Within WC, Ba2Ag2CS [P-6m2, No. 187] is found to have a computed band gap Eg of 0.00 eV.

Cs2LiSbI6 [Fm-3m, No. 225] (pressurized to 1.5 GPa) was studied in PW91, where its computed band gap Eg equals 1.63 eV.